First-principles data

Within ωB97M-V/SMD//B3LYP-D4, HCl-induced splitting of SiH2(GeH3)-GeH3 (SiGe model cluster) at its Si–Ge bond under aqueous conditions (microsolvated by 3 additional H2O, c(preassociated etchant) = 1 mol/L, direct path without an adduct) (remark: this method missed its lab check; no saddle was found, so a constrained structure stands in for it) is found to have a Gibbs energy of the first transition state relative to the separated reactants (Si-Cl forms and Si-Ge breaks, 25 °C) of 111.2 kJ/mol. the oxidation by aqueous H2O2 of the Si–Si bond in silicon modeled as a Si(SiH3)2F–SiH3 cluster (explicit solvation by 3 extra waters, 1 molar etchant, oxidation in more than one elementary step) was studied in LC-ωPBE-D3(BJ)/SMD//B3LYP-D4 (remark: this method missed its lab check; in ωB97M-V/SMD it lies below a neighboring minimum, so is no barrier from that side), where its Gibbs energy of the first transition state relative to the separated reactants (Si-O forms and H transfer, 25 °C) equals 41.5 kJ/mol. Within LC-ωPBE-D3(BJ)/SMD//B3LYP-D4, the aqueous cleavage of the Sn-O bond of Sn(OH)3-OZn(OH)(H2O)2 (a cluster model of an oxide of In, Ga, Zn or Sn, such as IGZO or ITO) by H3PO4 (pathway with the entering group first bound to the metal, at 1 M etchant with 3 more explicit waters) (remark: this method missed its lab check; no saddle was found, so a constrained structure stands in for it; includes the metal's uptake of water; the metal may hold too few waters; forms with a further bridge, which can be much lower, were left out) is found to have a Gibbs energy of the first transition state relative to the separated reactants (Sn-O forms, 25 °C) of -96.0 kJ/mol. Ge–H bond scission by HF2⁻(aq) in the SiGe model cluster GeH(SiH3)F–H (3 extra explicit H2O, [etchant] = 1 M, associative pathway) was studied in LC-ωPBE-D3(BJ)/SMD//B3LYP-D4 (remark: this method missed its lab check; no saddle was found, so a constrained structure stands in for it), where its Gibbs energy of the first transition state relative to the separated reactants (Ge-F forms, 25 °C) equals 29.5 kJ/mol. the reaction of the F⁻ anion with Ge(GeH3)(SiH3)(OH)–SiH3 (model compound for SiGe) that cleaves the Ge–Si linkage in water (3 additional explicit water molecules, 1 M etchant, direct pathway without adduct formation) was studied in PBE0-D3(BJ)/SMD//B3LYP-D4 (remark: this method missed its lab check; no saddle was found, so a constrained structure stands in for it), where its Gibbs energy of the first transition state relative to the separated reactants (Ge-F forms and Ge-Si breaks, 25 °C) equals 145.9 kJ/mol. the aqueous cleavage of the Si-O bond of Si(CH2SiH3)(OH)2-OSiH3 (a cluster model of a low-k film or a silane's monolayer) by water (3 further explicit waters, in pure water, associative path) was studied in LC-ωPBE-D3(BJ)/SMD//B3LYP-D4 (remark: this method missed its lab check; in ωB97M-V/SMD it lies below a neighboring minimum, so is no barrier from that side), where its Gibbs energy of the first transition state relative to the separated reactants (Si-O forms and 2 H transfers, 25 °C) equals 98.3 kJ/mol and its Gibbs energy of the second transition state relative to the separated reactants (Si-O breaks and H transfer, 25 °C) equals 95.3 kJ/mol. Within PBE0-D3(BJ)/SMD//B3LYP-D4, the H3PO4-facilitated splitting of the Si–N linkage of SiF3-NHSiH3 (a molecular model of silicon nitride) by water in aqueous media (3 extra explicit H2O, [etchant] = 1 M, associative pathway) (remark: this method missed its lab check; no saddle was found, so a constrained structure stands in for it) is found to have a Gibbs energy of the first transition state relative to the separated reactants (Si-O forms, 25 °C) of 27.8 kJ/mol and a Gibbs energy of the sixth transition state relative to the separated reactants (Si-N breaks, 25 °C) of 1.5 kJ/mol. Within PBE0-D3(BJ)/SMD//B3LYP-D4, the aqueous cleavage of the Si-O bond of Si(OH)3-OAl(OH)3⁻ (a cluster model of a silicate of Al) by acid hydrolysis with H3O⁺ (3 extra explicit H2O, [etchant] = 1 M, associative pathway) (remark: this method missed its lab check; in ωB97M-V/SMD it lies below a neighboring minimum, so is no barrier from that side; includes the metal's uptake of water; the metal may hold too few waters; forms with a further bridge, which can be much lower, were left out) is found to have a Gibbs energy of the first transition state relative to the separated reactants (Si-O forms and H transfer, 25 °C) of 41.6 kJ/mol and a Gibbs energy of the third transition state relative to the separated reactants (Si-O breaks and H transfer, 25 °C) of 42.9 kJ/mol. Within ωB97M-V/C-PCM//B3LYP-D4, Si-Si scission by OH⁻(aq) (Si model cluster: SiF3-Si(SiH3)3) (3 extra explicit H2O, [etchant] = 1 M, associative pathway) (remark: this method missed its lab check; no saddle was found, so a constrained structure stands in for it; in ωB97M-V/SMD it lies below a neighboring minimum, so is no barrier from that side) is found to have a Gibbs energy of the first transition state relative to the separated reactants (Si-O forms and H transfer, 25 °C) of 36.7 kJ/mol. Within PBE0-D3(BJ)/SMD//B3LYP-D4, HF-induced splitting of GeF3-OGe(OH)3 (GeO2 model cluster) at its Ge–O bond under aqueous conditions (3 extra explicit H2O, [etchant] = 1 M, associative pathway) (remark: this method missed its lab check; no saddle was found, so a constrained structure stands in for it; in ωB97M-V/SMD it lies below a neighboring minimum, so is no barrier from that side) is found to have a Gibbs energy of the first transition state relative to the separated reactants (Ge-F forms and H transfer, 25 °C) of 14.4 kJ/mol. Within PBE0-D3(BJ)/SMD//B3LYP-D4, the aqueous cleavage of the Ga-N bond of Ga(OH)2(H2O)-NHGa(OH)2(H2O) (a cluster model of GaN) by H2SO4 (3 further explicit waters, etchant at 1 mol/L, its parts already together, a path on which the metal first binds the new group) (remark: this method missed its lab check; the vibrations don't confirm a saddle; includes the metal's uptake of water; the metal may hold too few waters; forms with a further bridge, which can be much lower, were left out) is found to have a Gibbs energy of the first transition state relative to the separated reactants (Ga-O forms and H transfer, 25 °C) of -36.6 kJ/mol. Within DLPNO-CCSD(T)/CBS//B3LYP-D4 plus ωB97M-V/SMD solvation, aqueous-phase hydrolytic Si–Cl bond scission facilitated by HF in the SiH(SiH3)2–Cl cluster representing a halogen-etched Si surface (3 extra explicit H2O, [etchant] = 1 M, associative pathway) (remark: this method missed its lab check; no saddle was found, so a constrained structure stands in for it) is found to have a Gibbs energy of the first transition state relative to the separated reactants (Si-O forms, 25 °C) of 38.0 kJ/mol. Within LC-ωPBE-D3(BJ)/SMD//B3LYP-D4, HF-induced splitting of WO2(OH)-OWO2OH (WO3 model cluster) at its W–O bond under aqueous conditions (pathway with the entering group first bound to the metal, at 1 M etchant with 3 more explicit waters) (remark: this method missed its lab check; in ωB97M-V/SMD it lies below a neighboring minimum, so is no barrier from that side; includes the metal's uptake of water; the metal may hold too few waters; forms with a further bridge, which can be much lower, were left out) is found to have a Gibbs energy of the first transition state relative to the separated reactants (W-F forms, 25 °C) of -16.9 kJ/mol. Within r²SCAN-D4/SMD//B3LYP-D4, wet-chemical Si-H bond oxidation by aqueous H2O2 in a Si(GeH3)(OH)2-H cluster representing SiGe (explicit solvation by 3 extra waters, 1 molar etchant, oxidation in more than one elementary step) (remark: this method missed its lab check; in ωB97M-V/SMD it lies below a neighboring minimum, so is no barrier from that side) is found to have a Gibbs energy of the first transition state relative to the separated reactants (Si-O forms and H transfer, 25 °C) of 51.9 kJ/mol. Within LC-ωPBE-D3(BJ)/SMD//B3LYP-D4, the aqueous-phase oxidation, with HO2⁻ as the oxidant, of the silicon–germanium bond in the Si(OSiH3)3-GeH3 cluster used to model SiGe under its native oxide (explicit solvation by 3 extra waters, 1 molar etchant, oxidation in more than one elementary step) (remark: this method missed its lab check; no saddle was found, so a constrained structure stands in for it) is found to have a Gibbs energy of the first transition state relative to the separated reactants (Si-O forms, 25 °C) of 38.2 kJ/mol. Within r²SCAN-D4/SMD//B3LYP-D4, the reaction of the F⁻ anion with SiF3–GeH3 (model compound for SiGe) that cleaves the Si–Ge linkage in water (3 extra explicit H2O, [etchant] = 1 M, associative pathway) (remark: this method missed its lab check; no saddle was found, so a constrained structure stands in for it; in ωB97M-V/SMD it lies below a neighboring minimum, so is no barrier from that side) is found to have a Gibbs energy of the first transition state relative to the separated reactants (Si-F forms, 25 °C) of 28.5 kJ/mol.